revTPSS gives the (100) surface of InAl2PAs2 in I-4m2 (6.1 Å film) an E_vac − E_VBM of 5.1 eV.

PBE+D3(BJ) gives the (10-11) surface of ilmenite-type O3SnZn (8.9 Å slab) an E_vac − E_VBM of 6.8 eV.

PBE gives the (110) surface of ordered Mg0.5Cd0.5Se in I-42d, no. 122 (17.0 Å slab) an E_vac − E_VBM of 6.0 eV.

PBEsol gives the (001) surface of θ-Al2O3 in C2/m, no. 12 (10.9 Å slab) an E_vac − E_VBM of 6.6 eV.

HSE06@PBE gives the (0001) surface of α-quartz GeO2 in P3221 (9.4 Å film) an E_vac − E_VBM of 9.5 eV.

LDA predicts that the (010) surface of CGe2Si2Sn in Cm, no. 8 (3.7 Å slab) has an E_vac − E_VBM of 4.9 eV.

HSE06@PBE predicts that a 2D form of ordered MoS1.5Se0.5 in C2/m, no. 12 (2 ML) has an E_vac − E_VBM of 5.8 eV.

r2SCAN predicts that the (10-11) surface of TiO2 in P6222 (7.8 Å film) has an E_vac − E_VBM of 8.2 eV. In the lab, TiO2 (phase not stated) shows an ionisation energy of 7.3 eV.

HSE06+D3(BJ)-ATM gives the (010) surface of ordered Mg0.4Zn0.6Te in R3m, no. 160 (4.4 Å slab) an E_vac − E_VBM of 6.1 eV.

PBEsol gives the (11-20) surface of CdMgO3Zn in P3m1, no. 156 (10.1 Å slab) an E_vac − E_VBM of 5.5 eV.

PBE+D3(BJ) predicts that a 2D form of AlCdInS4 in R3m, no. 160 (layer count 1) (remark: doubtful) has an E_vac − E_VBM of 5.2 eV.

LDA gives the (110) surface of Cs2PtH3F3 in Fmm2 (12.4 Å film) an E_vac − E_VBM of 5.6 eV.

HSE06 gives a 2D form of BiSbTe3 in R3m, no. 160 (3 ML) (remark: doubtful) an E_vac − E_VBM of 5.0 eV.

PBE gives the (100) surface of ordered Ga0.2Al0.8P in Imm2, no. 44 (7.8 Å slab) an E_vac − E_VBM of 5.7 eV.